Calculated properties

compound  system  method  remark  result
amorphous SiO2 with 4.1 OH per 100 Å² of surface  reaction O-H* + Mo(MeCp)(CO)2(NO) → O-Mo(CO)2(NO)* + MeCpH (Mo(MeCp)(CO)2(NO) = dicarbonyl(methylcyclopentadienyl)(nitrosyl)molybdenum), 1.45 nm² cell  r2SCAN+rVV10  one patch of a glass that a learned potential made; the slab has a lower form  length of the new Mo-O bond in the product 2.02 angstrom
m-HfO2(-111) with surface hydroxyls present as bridging OH (2.3 nm⁻²) and terminal OH (2.3 nm⁻²)  reaction MoO2Cl2 → MoO2Cl* + Cl*, 1.31 nm² cell  r2SCAN+rVV10  other bonds change too  length of the new Mo-O bond in the product 1.88 angstrom; length of the new Cl-Hf bond in the product 2.48 angstrom